DFT results

crystal & system & method & remark & result \\
\hline
amorphous In-Ga-Zn-O (In:Ga:Zn = 1:3:6) & O atom (bonded to 1 In, 1 Ga and 1 Zn; 3.02 Å from the defect) at an O vacancy holding one H (charge +1; as H on metal; the missing O was bonded to 1 Ga and 3 Zn; nearest metals Zn at 1.8 Å, Zn at 1.9 Å, Zn at 2.3 Å, Ga at 2.8 Å and Zn at 3.3 Å) & LAK on r²SCAN geometries & such values missed their lab check; a learned potential made the glass & quadrupole coupling C_Q of ¹⁷O 4.87 MHz \\
amorphous InGaZnO4 quenched at 270 K/ps & O atom (bonded to 2 In and 1 Zn; 3.18 Å from the defect) at an O vacancy (charge 0; the missing O was bonded to 1 In and 2 Zn; nearest metals Zn at 1.4 Å, In at 1.7 Å, Zn at 1.8 Å, In at 3.2 Å and Zn at 3.5 Å) & HSE06 on r²SCAN geometries & such values missed their lab check; a learned potential made the glass; the structure isn't a minimum in HSE06 & quadrupole coupling C_Q of ¹⁷O 5.26 MHz \\
amorphous In-Ga-Zn-O (In:Ga:Zn = 3:2:1) & O atom (bonded to 3 In; 3.03 Å from the defect) at an O vacancy holding one H (charge -1; as H on metal; the missing O was bonded to 2 In, 1 Ga and 1 Zn; nearest metals Ga at 2.1 Å, In at 2.1 Å, Zn at 2.4 Å, In at 2.5 Å and In at 3.6 Å) & LAK on r²SCAN geometries & such values missed their lab check; a learned potential made the glass; metals trap two of the electrons, and in HSE06 such forms are almost never as stable as charge +1; includes a lasting rearrangement of the glass & quadrupole coupling C_Q of ¹⁷O 3.49 MHz \\
amorphous In-Ga-Zn-O (In:Ga:Zn = 4:1:1) & O atom (of a hydroxyl; neighbours Ga at 1.91 Å (which has 4 O), In at 2.24 Å (6 O); H at 0.969 Å; 0.97 Å from the defect) at interstitial H (charge -1; as a hydroxyl; nearest metals Ga at 2.4 Å, In at 2.6 Å, In at 2.7 Å, In at 2.8 Å and In at 3.2 Å) & HSE06 on r²SCAN geometries & such values missed their lab check; a learned potential made the glass; metals trap two of the electrons, and in HSE06 such forms are almost never as stable as charge +1; includes a lasting rearrangement of the glass; the sign means little, as η is near 1 & quadrupole coupling C_Q of ¹⁷O -6.88 MHz; field-gradient asymmetry η 0.93 \\
amorphous ternary oxide containing indium and zinc in a mole ratio of 1 to 1 & O atom (of a hydroxyl; neighbours Zn at 2.06 Å (which has 4 O), In at 2.28 Å (6 O), In at 2.29 Å (6 O); H at 0.972 Å; 0.97 Å from the defect) at interstitial H (charge +1; as a hydroxyl; nearest metals Zn at 2.5 Å, In at 2.6 Å, In at 2.6 Å, Zn at 2.6 Å and Zn at 2.9 Å) & DFT (r2SCAN) & such values missed their lab check; a learned potential made the glass; includes a lasting rearrangement of the glass & quadrupole coupling C_Q of ¹⁷O -5.62 MHz; field-gradient asymmetry η 0.30 \\
amorphous In-Ga-Zn-O (In:Ga:Zn = 1:2:1) & O atom (bonded to 1 In, 1 Ga and 1 Zn; 3.29 Å from the defect) at an O vacancy holding one H (charge -1; as H on metal; the missing O was bonded to 1 In, 1 Ga and 1 Zn; nearest metals Ga at 1.7 Å, In at 2.1 Å, Zn at 2.5 Å, Ga at 2.9 Å and Ga at 3.1 Å) & DFT (r2SCAN) & such values missed their lab check; a learned potential made the glass; it may ionize in a larger cell; metals trap two of the electrons, and in HSE06 such forms are almost never as stable as charge +1 & quadrupole coupling C_Q of ¹⁷O 5.42 MHz; field-gradient asymmetry η 0.61 \\
amorphous In-Ga-Zn-O (In:Ga:Zn = 1:1:4) & O atom (bonded to 1 Ga and 2 Zn at 1.85 to 1.98 Å), pristine structure from quench run 3 & r²SCAN with semicore states & such values missed their lab check; a learned potential made the glass; the sign means little, as η is near 1 & quadrupole coupling C_Q of ¹⁷O 3.52 MHz \\
amorphous In-Ga oxide (In:Ga = 1:1) & O atom (bonded to 1 In and 2 Ga at 1.84 to 2.18 Å), defect-free, quenched sample 1 & DFT (r2SCAN) & such values missed their lab check; a learned potential made the glass & quadrupole coupling C_Q of ¹⁷O 5.46 MHz; field-gradient asymmetry η 0.78 \\